Calculated properties

MS0 predicts that orthorhombic PdSi has a density of states within about 0.2 eV of the Fermi energy of 0.261 states/eV per atom.

r2SCAN+SOC gives TiNb3C4 (Pm-3m) a density of states within about 0.2 eV of the Fermi energy of 0.319 states/eV per atom.

PBEsol gives Nb2CN (I41/amd) a density of states within about 0.2 eV of the Fermi energy of 0.437 states/eV per atom.

r²SCAN predicts that tetragonal ZnHf₂La (P4/mmm) has a density of states within about 0.2 eV of the Fermi energy of 0.646 states/eV per atom, a Fermi velocity averaged over the Fermi surface of 3.332 10⁵ m/s, an orientationally averaged unscreened plasma frequency of 3.557 eV, a ħω_p,ab of 3.772 eV, a mean ρ0 × λ over crystal directions of 17.59 10⁻¹⁶ Ω m² and a basal-plane resistivity scaling figure of merit (ρ0λ) of 15.95 10⁻¹⁶ Ω m².

r²SCAN gives Hf2W3Pt (R-3m) a density of states within about 0.2 eV of the Fermi energy of 0.775 states/eV per atom.

LDA gives Lu3TlC (Pm-3m) a density of states within about 0.2 eV of the Fermi energy of 0.126 states/eV per atom.

r2SCAN+rVV10 predicts that orthorhombic InBNP (Pmc2₁) has a density of states within about 0.2 eV of the Fermi energy of 0.067 states/eV per atom.

r2SCAN+SOC predicts that cubic CrW₃ (Fm3̄m) has a density of states within about 0.2 eV of the Fermi energy of 0.434 states/eV per atom.

optB88-vdW gives Ti4Ru3Ag (Pmmm) (on the lattice of Ti4Ru3Cu) a density of states within about 0.2 eV of the Fermi energy of 0.645 states/eV per atom.

AM05 predicts that tetragonal NiPtBaAs₂ (I4̄m2) has a density of states within about 0.2 eV of the Fermi energy of 0.806 states/eV per atom.

HSE03 gives orthorhombic Pd₄Si (Cmmm) a density of states within about 0.2 eV of the Fermi energy of 0.305 states/eV per atom.

PBEsol predicts that rhombohedral TiScP₂ (R3̄m) (at 20 GPa) has a density of states within about 0.2 eV of the Fermi energy of 0.428 states/eV per atom and a Fermi velocity averaged over the Fermi surface of 5.056 10⁵ m/s.

vdW-DF3-opt1 gives AgAl4 (I4/mmm) (remark: doubtful) a density of states within about 0.2 eV of the Fermi energy of 0.337 states/eV per atom.

PBEsol predicts that WRu3Co2 (P-6m2) has a density of states within about 0.2 eV of the Fermi energy of 1.062 states/eV per atom, a spin polarization P close to the Fermi level of 0.53 %, a G_VRH of 138.4 GPa, an aggregate Young's modulus Y (VRH) of 359.0 GPa, an elastic constant C11 of 479.6 GPa and an elastic constant C12 of 216.9 GPa.

r²SCAN predicts that hexagonal NiTaP (P6₃/mmc) has a density of states within about 0.2 eV of the Fermi energy of 0.299 states/eV per atom, an orientationally averaged unscreened plasma frequency of 2.288 eV, a ħω_p,ab of 2.275 eV, a Drude plasma energy ħω_p along the c axis of 2.314 eV, a mean ρ0 × λ over crystal directions of 26.54 10⁻¹⁶ Ω m² and a basal-plane resistivity scaling figure of merit (ρ0λ) of 24.74 10⁻¹⁶ Ω m².

HSEsol predicts that B33 NiTi (Cmcm) (-1.5% biaxial strain in the (001) plane) has a density of states within about 0.2 eV of the Fermi energy of 0.232 states/eV per atom, a Fermi velocity averaged over the Fermi surface of 4.020 10⁵ m/s, a strain energy per atom of 4.185 meV per atom and an average in-plane normal stress (+ tensile, − compressive) of -3.818 GPa.